compound & space group & case & theory & result \\
\hline
Mg$_{2}$Zn$_{2}$SeTe$_{3}$ & Pm & - & r2SCAN & lattice constant a 7.525 Å; lattice constant b 4.354 Å; lattice constant c 7.609 Å \\
ordered Mg$_{0.25}$Hg$_{0.75}$Te & P$\bar{4}$3m & gallium-for-mercury substitution, sublattice concentration 1/12 & r2SCAN & lattice constant a 6.540 Å; mean distance from the doped site to its 4 nearest neighbours 2.681 Å; change in volume per atom -0.186 % \\